Calculated properties

Formula & Case & Functional & Remark & Reaction energy per added molecule (on going from 2.25 to 4.51 per nm², negative if favourable) [eV] \\
\hline
pristine m-ZrO$_2$($\bar{1}$11) & ordered monolayer of the phosphonic acid C4H11O3P (R-PO(OH)2 → RPO3H* + H*, R = butyl, H* on a surface anion) & rev-vdW-DF2 & not checked against measurements; a small difference, which magnifies errors; at one density or more, a proton has passed between the heads, so the equation gives their average form; at one density or more, protons moved, so the layer isn't quite the equation's product & -1.9 \\